Computed values

- clean, distorted cubic TaN(100) surface, surface N atom (bonded to 3 Ta, and to Hf of the adsorbate; 0.7 Å above the adsorbate-free surface's top heavy atom) beside intact adsorbed HfCp(NMe2)3, areal coverage of 0.65 per square nanometer: r²SCAN+rVV10 (remark: the thin slab distorts; the surface is metastable, as it has a lower form; a bond of the surface opens) smallest bond length d(N–Ta) 1.92 Å, maximum bond distance r_max(N–Ta) 2.36 Å, N–Hf(ads) bond length 2.06 Å